First-principles data

compound; system; theory; result
3C-SiC(001)-2x1, H-covered except at the site; reaction SiCl4(g) → SiCl3* + Cl* (dissociative adsorption) at the two atoms of one dimer (bare Si and bare Si), 1.52 nm² slab cell; r²SCAN+rVV10; "length of the new Si-Si bond in the product 2.43 Å; length of the new Cl-Si bond in the product 2.06 Å"
otherwise H-covered Si(001)-2×1 with rebonded SB steps; reaction SiH3Cl(g) → SiH2Cl* + H* (dissociative adsorption) at the two atoms of the upper terrace's last dimer (bare Si and bare Si), 4.73 nm² cell; r²SCAN+rVV10; "length of the new Si-Si bond in the product 2.33 Å; length of the new H-Si bond in the product 1.50 Å"